First-principles data

We ran r2SCAN on Mg2Ag5 (space group C2/c) and found that its ΔHf is -0.1 eV/atom.

We ran r2SCAN on Ba5InI4 (space group I4/m) and found that its ΔHf is -1.4 eV/atom.

When Pr5CuBi3 (space group P63/mcm) is calculated with r2SCAN+rVV10, the ΔHf is -0.9 eV/atom.

We ran r2SCAN on TiNb2C3 (space group C2/m) and found that its ΔHf is -0.8 eV/atom.